With PBEsol, we obtain for a (11-20)-oriented TaSiC₂ surface (space group P6₃mc) (4.8 Å film) an electron work function of 4.27 eV.